DFT results

1. OH-terminated disordered RuO$_2$ layer on Ru(0001) at 3.8 OH/nm², modelling native ruthenium oxide, reaction Ru(tmm)(CO)3 → Ru(tmm)(CO)2* + CO (Ru(tmm)(CO)3 = tricarbonyl(trimethylenemethane)ruthenium) at a full inhibitor layer of (dimethylamino)trimethylsilane (bound by SiMe3(NMe2) + H* → SiC3H9* + C2H7N; 2.5 per nm²), 1.57 nm² cell, gas at 10 Pa: transition-state theory on rev-vdW-DF2//r2SCAN+rVV10 (remark: not checked against measurements; a surface atom is drawn up, over an unknown barrier; from a constrained structure, not a true saddle; its electronic state is in doubt; one patch of a glass that a learned potential made; the true top may be higher; with estimated vibrations) Arrhenius activation energy of the reaction from the adsorbed state (250 °C) 2.24 eV, log10 of the rate constant of the reaction from the adsorbed state in s⁻¹ (250 °C) -9.2, log10 of the reaction probability per collision (250 °C) -23.7
2. Ge, single vacancy, at the measured lattice, charge -2, spin 1, about C3v symmetry, nucleus: Ge with 4 Ge at 2.46 to 2.52 Å, 4.44 Å from the atom with the most spin, mean of 3 alike: r2SCAN on HSE06 geometries (remark: the ground state is unsure; probably depends on the cell's size; sensitive to the k-mesh) net spin on the atom (in its Voronoi cell) 0.020 electrons
3. the 180° domain wall on (10-10) in wurtzite GaN, the zigzag inversion boundary IDB*, at +3% biaxial strain across the polar axis: r2SCAN (remark: not checked against measurements) wall energy 269.6 mJ/m², barrier for the whole wall to move one step 444.3 mJ/m², change in polarization across the wall 246.3 μC/cm²
4. underdense amorphous InGaZnO$_4$ of density 5.24 g/cm³, O atom (bonded to 2 In and 1 Zn; to 2 In, 1 Ga and 1 Zn without the defect; 3.37 Å from the defect) at an O vacancy holding one H (charge +1; as H on metal; the missing O was bonded to 2 Ga and 1 Zn; nearest metals Ga at 1.8 Å, Ga at 2.1 Å, Zn at 2.7 Å, In at 3.6 Å and In at 3.9 Å): r2SCAN (remark: not checked against measurements; a learned potential made the glass; without the cell's charged background, about 0.2 eV higher per unit of positive charge; with the core hole its sign may differ) initial-state O 1s binding-energy shift (relative to its element's mean in the defect-free film) -0.51 eV, initial-state O 1s binding-energy shift (relative to the same atom without the defect) -0.52 eV
5. amorphous HfO$_2$ with 6.7 OH/nm², reaction O-H* + Hf(NMe2)4 → O-Hf(NMe2)3* + HNMe2 (Hf(NMe2)4 = tetrakis(dimethylamido)hafnium) at a full inhibitor layer of hexamethyldisilazane (bound by SiMe3(NHSiMe3) + H* → SiC3H9* + SiC3H11N; 2.5 per nm²), 1.19 nm² cell: HSE06-D3(BJ)//r2SCAN+rVV10 (remark: not checked against measurements; one patch of a glass that a learned potential made; the top may be a constrained point on the way into the layer) transition-state energy (relative to the separated reactants) 0.68 eV, activation barrier (from the adsorbed state) 1.60 eV, shift of the transition-state energy by the inhibitor (inhibited less uninhibited surface, each at its best site) 2.73 eV
6. zircon-type HfSiO$_4$, antisite silicon on the hafnium sublattice, charge +2, spin 1, about C1 symmetry, nucleus: O with 1 Si at 1.64 Å and 2 Hf at 2.15 to 2.23 Å, 4.46 Å from the atom with the most spin: PBEsol on HSE06 geometries (remark: a lower, rearranged state exists) isotropic ¹⁷O hyperfine coupling a -5.66 MHz, axial ¹⁷O hyperfine coupling b (A∥ = a + 2b) -10.0 MHz, net spin on the atom (in its Voronoi cell) 0.126 electrons
7. H2O adsorbed on amorphous Al2O3 with 7.2 OH per nm², coverage 0.90 per nm², intact: r2SCAN+rVV10 (remark: not checked against measurements; one small patch, and a learned potential made the glass; the surface is metastable, as it has a lower form) adsorption energy (negative if bound) -0.96 eV
8. amorphous ternary oxide containing indium and gallium in a mole ratio of 3 to 1, In atom (neighbours O at 2.08, 2.18, 2.18 and 2.19 Å; H at 1.92 Å; nearest metal In at 3.09 Å; 1.92 Å from the defect) at an O vacancy holding one H (charge +1; as H on metal; the missing O was bonded to 3 In and 1 Ga; nearest metals In at 2.1 Å, In at 2.4 Å, In at 2.5 Å, Ga at 3.2 Å and Ga at 3.4 Å): HSE06 on r2SCAN geometries (remark: such values missed their lab check, which had only other elements; a learned potential made the glass; includes a lasting rearrangement of the glass) quadrupole coupling C_Q of ¹¹⁵In -238 MHz, field-gradient asymmetry η 0.70
9. perovskite SrTiO$_3$:Ba (1 Ba_Sr per 4 f.u.), (001) film at -3% biaxial strain, space group Cmm2: r2SCAN+rVV10 (remark: not checked against measurements; for one orientation of the dopants) strain energy relative to the stress-free cell 107.3 meV per formula unit, mean in-plane stress (positive if tensile) -9.6 GPa
10. TiAlN2 [I41/amd], Pt migration by the vacancy mechanism, an ordered alloy, on N's site, paired with a vacancy of N: optB86b-vdW on r2SCAN geometries (remark: not checked against measurements; activation energies built on it missed their lab check) migration barrier (within the (001) plane) 3.65 eV, upper bound on the migration barrier (in all three dimensions) 3.84 eV, top of the highest hop in which the guest moves (above the lowest guest-vacancy pair) 1.62 eV
11. clean (0001) facet of Ru, reaction Ru(EtCp)2 → C14H17Ru* + H* (by C-H scission; Ru(EtCp)2 = bis(ethylcyclopentadienyl)ruthenium) at a full inhibitor layer of hexafluoroacetylacetone (enol) (bound by Hhfac → C5HO2F6* + ½ H2; 2.5 per nm²), 1.57 nm² cell, gas at 10 Pa: transition-state theory on r2SCAN+rVV10 (remark: not checked against measurements; assumes that the H is carried off; the inhibitors move aside, over an unknown barrier; with estimated vibrations) log10 of the net rate per site in s⁻¹, ignoring competing reactions (150 °C) -1.2, log10 of the net rate per site in s⁻¹, ignoring competing reactions (250 °C) -1.3, log10 of the net rate per site in s⁻¹, ignoring competing reactions (350 °C) -1.3
12. MeOH adsorbed on bare Ir(111), coverage 0.98 per nm², intact: vdW-DF2 (remark: the same calculation in r2SCAN+rVV10 missed its lab check) adsorption energy (negative if bound) -0.49 eV
13. rutile TiO$_2$ with 2 Ti replaced by Sc and 2 O by Cl in a supercell of 8 formula units, lowest arrangement found, stress-free, space group Imma, the ideal rutile cell's axes a ≤ b: r2SCAN+rVV10 (remark: this method missed its lab check; undoped rutile TiO2 comes out much too soft) soft-mode frequency along a 65 cm-1, soft-mode frequency along b 65 cm-1, soft-mode frequency along c 68 cm-1, soft-mode share of the ionic permittivity along a 0.20, soft-mode share of the ionic permittivity along b 0.20, soft-mode share of the ionic permittivity along c 0.11
14. Si–N bond-breaking reaction between H$_3$PO$_4$ and Si(NH$_2$)$_2$F-NH$_2$ (silicon nitride in the cluster approximation) under aqueous conditions, 3 further explicit waters, etchant at 1 mol/L, associative path: r2SCAN-D4/SMD//B3LYP-D4 (remark: this method missed its lab check) Gibbs energy of the third intermediate relative to the separated reactants (adduct, 25 °C) -63.1 kJ/mol, Gibbs energy of the fourth intermediate relative to the separated reactants (adduct, 25 °C) -91.2 kJ/mol, Gibbs energy of the fifth transition state relative to the separated reactants (3 H transfers, 25 °C) -89.5 kJ/mol, Gibbs energy of the fifth intermediate relative to the separated reactants (adduct, 25 °C) -130.9 kJ/mol, Gibbs energy of the sixth transition state relative to the separated reactants (Si-N breaks, 25 °C) -87.3 kJ/mol, Gibbs energy of the product complex relative to the separated reactants (25 °C) -130.6 kJ/mol
15. Ia-3 phase of In$_2$O$_3$ in which tungsten substitutes for 6.25% of the indium atoms (1.9×10²¹ dopants per cm³), periodic array of neutral dopants, site beside 6 O, at the undoped r2SCAN lattice, site symmetry 2, no spin-orbit coupling: TASK on r2SCAN geometries (remark: not checked against measurements; another form is close in energy, and other methods may prefer it) Fermi level above the conduction band edge (undoped host with as many electrons in jellium) 1.611 eV
16. antiparallel bilayer of MoSi2N4 in AbBcBbA BaAcAaB stacking, sites lettered from the bottom, anions in capitals: optB86b-vdW (remark: not checked against measurements) interlayer shear mode of rigid layers 24.1 cm-1, interlayer breathing mode of rigid layers 34.5 cm-1
17. *NHNH → *NHN + *H over Mo(321): RPBE//rev-vdW-DF2 (remark: not checked against measurements) reaction energy (each species adsorbed separately) -0.38 eV
18. polar orthorhombic (Pca21) Hf0.5Zr0.5O2 with Gd on 3.12% of the cation sites, Ga on 3.12% of the cation sites and compensating vacancies on 1.56% of the O sites, stress-free, one quasi-random Hf15Zr15GdGaO63 cell, uniform polarization reversal through the tetragonal structure: r2SCAN+rVV10 (remark: 4f levels left out) volume per cation site (at the transition state) 33.66 Å³, calculated band gap (at the transition state) 4.2 eV
19. interstitial H in amorphous In-Zn oxide (In:Zn = 1:5), mean over sites: r2SCAN (remark: a learned potential made the glass; not checked against measurements; some of its traps are shallow in r2SCAN, and may ionise in a larger cell) energy as a hydroxyl beside two trapped electrons less that as a hydride (charge -1) -0.16 eV
20. a free-standing (010) film of 6 cation layers cut from polar orthorhombic (Pca21) ZrO2, polar axis c, with 1 H2O taken up on each face per 27 Å² cell: r2SCAN+rVV10 (remark: not checked against measurements) mean bond length of OH bound to 2 cations (at the surface) 2.12 Å, mean Bader charge of OH bound to 2 cations (at the surface) -0.67 e
21. gas-phase protolysis Ni(CH2CHCH2)Cp + CH3OH → Ni(CH3O)Cp + CH3CHCH2: ωB97M-V//ωB97X-D3(BJ) (remark: this method missed its lab check on transition metals' reaction enthalpies) reaction enthalpy at 298 K 13.4 kJ/mol, Gibbs energy of reaction at 100 °C and 1 bar -5.9 kJ/mol, Gibbs energy of reaction at 200 °C and 1 bar -10.3 kJ/mol, Gibbs energy of reaction at 300 °C and 1 bar -14.5 kJ/mol, Gibbs energy of reaction at 400 °C and 1 bar -18.6 kJ/mol
22. 4H-SiC [P63mc], Cl on C's site next to interstitial H, 4H polytype, charge -1, spin 1/2, on the hexagonal site of C, about C1 symmetry, nucleus: Si with 3 C at 1.83 to 1.84 Å, 1 Cl at 2.47 Å and 2 Si at 2.64 Å, with the most spin: DD-PBE0 on HSE06 geometries (remark: the isotropic part lacks core polarization) isotropic ²⁹Si hyperfine coupling a -92.7 MHz, axial ²⁹Si hyperfine coupling b (A∥ = a + 2b) -41.5 MHz
23. gas-phase reaction Ti(NEtMe)(OMe)3 → TiH(OMe)3 + MeN=CHMe: r2SCAN-D4//PBE0-D3(BJ) (remark: not checked against measurements) reaction enthalpy at 298 K 174.4 kJ/mol
24. rearranged form of amorphous SiO2 with F, after replacing 1.4 O per nm² by 2 F each, removal of one surface atom as SiF4(g), 1.45 nm² cell: HSE06//r2SCAN+rVV10 (remark: not checked against measurements; an upper bound; one patch of a glass that a learned potential made) removal energy (at the easiest site found, with any ligands taken from the surface) 6.51 eV
25. reaction SiN(C(CH3)(NCH3))(CH3)* → Me-amd* + Si* on Ni-terminated δ-Ni2Si(100) (axes b < a < c), Me-amd: N,N'-dimethylacetamidinate: RPBE//rev-vdW-DF2 (remark: the surface itself rearranges) activation barrier from the adsorbed reactant 0.92 eV
26. amorphous InGaZnO_x (In/Ga/Zn molar ratio 2/2/1), O atom (neighbours Ga at 1.85 Å (which has 4 O), Ga at 1.87 Å (4 O), In at 2.05 Å (5 O)), defect-free, quenched sample 8: r2SCAN (remark: not checked against measurements; a learned potential made the glass) initial-state O 1s binding-energy shift (relative to its element's mean in the defect-free film) 0.32 eV
27. SiClI$_3$* dissociation to SiClI$_2$* + I* on the CoSi(100) surface exposing both Co and Si: rev-vdW-DF2 (remark: this method missed its lab check; an adsorbate has partly split) activation barrier from the adsorbed reactant 0.03 eV
28. ZnO (zinc oxide), copper-for-zinc substitution, charge +1, spin 1, about C1 symmetry, nucleus: Cu with 4 O at 1.88 to 1.91 Å, part of the defect and with the most spin: r2SCAN on HSE06 geometries (remark: transition-metal guests' couplings missed their lab check; the orbital term is left out, and may be large) axial ⁶³Cu hyperfine coupling b (A∥ = a + 2b) -35.1 MHz
29. AlH(CH$_3$)Cl* dissociation to AlH(CH$_3$)* + Cl* on the Al$_3$Sc(111) surface exposing both Al and Sc: r2SCAN+rVV10//rev-vdW-DF2 (remark: the same calculation in rev-vdW-DF2 missed its lab check) activation barrier from the adsorbed reactant 0.10 eV, energy of the transition state relative to the gas-phase reactant -1.77 eV
30. gas-phase reaction CuCl(NH3) → CuCl + NH3: a collision-limit estimate on ωB97M-V//PBE0-D3(BJ) (remark: not checked against measurements) log10 of an upper bound on the high-pressure rate constant in s⁻¹ (200 °C) -1.2, log10 of an upper bound on the high-pressure rate constant in s⁻¹ (300 °C) 2.0, log10 of an upper bound on the high-pressure rate constant in s⁻¹ (400 °C) 4.2
31. uncovered (111) face of rhodium, C atom (in C8H24N4Ta; bonded to 3 H and N; one of 8 alike) of reacted Ta(NMe2)5 (split into C8H24N4Ta (on Rh) and C2H6N (on Rh)), coverage 1.01 per nm²: r2SCAN ΔSCF on r2SCAN+rVV10 geometries (remark: not checked against measurements; other products may be lower) initial-state part of the C 1s shift (relative to C bonded to 3 H and N in gaseous Ta(NMe2)5, after adding the adsorbate-free surface's work function) 1.76 eV
32. amorphous In-Ga-Zn oxide (In:Ga:Zn = 1:1:2), O atom (bonded to 1 In and 3 Zn; 3.04 Å from the defect) at an O vacancy holding two H (charge +2; as one H on metal and a hydroxyl; the missing O was bonded to 2 In and 2 Zn; nearest metals Zn at 1.8 Å, In at 2.1 Å, In at 2.4 Å, Zn at 3.0 Å and Ga at 3.4 Å): LAK on r2SCAN geometries (remark: such values missed their lab check; a learned potential made the glass; the sign means little, as η is near 1) quadrupole coupling C_Q of ¹⁷O 1.26 MHz